[PET-OMAD-S (machine-learned potential)] BaMgGa₄ (P6/mmm): E_f = -0.35 eV/atom
[r2SCAN meta-GGA] MnNi₅ (Cmmm) (remark: doubtful: it includes the strain energy of another functional's geometry): E_f = -0.13 eV/atom
[PET-OMat-S (machine-learned potential)] IrAu₃ (Pm3̄m): E_f = 0.33 eV/atom
[SevenNet-0 (machine-learned potential)] zinc tin trioxide (ZnSnO₃) (Amm2): E_f = -1.37 eV/atom